RPBE at r2SCAN's lattice run on diamond cubic silicon [Fd-3m, #227], C_Si, Td configuration in charge state 0 finished: mean C–Si distance over 4 neighbors of the defect C atom in a 64-site cell with one k-point = 2.027 Å
hybrid DFT (HSE06) run on HfZrO4 (HZO) [P-1, #2], Cr_Hf, atomically ordered alloy finished: nearest-neighbour Cr–O distance, charge state +2 = 1.62 Å, Cr displacement from the ideal lattice site, charge state +2 = 0.27 Å, nearest-neighbour Cr–O distance, charge state +1 = 1.62 Å, Cr displacement from the ideal lattice site, charge state +1 = 0.29 Å, nearest-neighbour Cr–O distance, charge state 0 = 1.80 Å, Cr displacement from the ideal lattice site, charge state 0 = 0.29 Å
HSE06 on r2SCAN geometries run on amorphous form of InGaZnO4, O atom (bonded to 2 In, 1 Ga and 1 Zn; 2.70 Å from the defect) at an O vacancy holding two H (charge +2; as one H on metal and a hydroxyl; the missing O was bonded to 2 Ga and 1 Zn; nearest metals Ga at 2.0 Å, Zn at 2.1 Å, Ga at 2.5 Å, Ga at 3.1 Å and In at 3.4 Å) (remark: such values missed their lab check; a learned potential made the glass) finished: C_Q(¹⁷O) = -2.94 MHz
r2SCAN-D4//ωB97X-D3(BJ) run on gas-phase ion-pair production with cation rearrangement (e⁻ + Sn(SiH3)3 → Sn(SiH3)2⁺ + SiH3⁻ + e⁻) (remark: not checked against measurements) finished: thermochemical reaction threshold ΔE(0 K) = 8.01 eV
rev-vdW-DF2 run on SiBr2 adsorbate on Mo(110) (remark: some starts fell apart, so it may be short-lived) finished: ΔZPVE on adsorption = 0.02 eV, q_Bader(ads) = -0.59 e, ΔWF on adsorption, 1.12 nm² per adsorbate = 0.13 eV, ω_max of the adsorbate (harmonic) = 359 1/cm
DFT (r2SCAN) run on monoclinic β polymorph of Ga2O3 (C2/m) with Ga-site Lu doping (site fraction 8.33%, dopant density 3.2×10²¹/cm³), neutral dopant in a periodic supercell, site coordinated by 6 O, undoped r2SCAN lattice parameters, without SOC (remark: the same calculation in HSE06 missed its lab check) finished: theoretical doping-induced change in the separation of the host-like conduction and valence band edges = 0.304 eV
ωB97M-V//ωB97X-D3(BJ) run on gas-phase dissociative ionization e⁻ + EtNH2 → NHEt + H⁺ + 2 e⁻, parent molecule: ethylamine finished: thermochemical reaction threshold ΔE(0 K) = 17.64 eV
transition-state theory on r2SCAN+rVV10 run on pristine Ru(0001), reaction Ru(tmm)(CO)3 → C7H5O3Ru* + H* (by C-H scission; Ru(tmm)(CO)3 = tricarbonyl(trimethylenemethane)ruthenium) at a full inhibitor layer of methanesulfonic acid (bound by MeSO3H → CH3SO3* + ½ H2; 5.7 per nm²), less one molecule per cell,, at a gas pressure of 10 Pa, in a 1.57 nm² simulation cell (remark: not checked against measurements; assumes that the H is carried off; the inhibitors move aside, over an unknown barrier; with estimated vibrations) finished: log10 of the site-normalised net rate (s⁻¹) at 150 °C, parallel reactions not considered = -22.2, log10 of the site-normalised net rate (s⁻¹) at 250 °C, parallel reactions not considered = -18.2, log10 of the site-normalised net rate (s⁻¹) at 350 °C, parallel reactions not considered = -15.4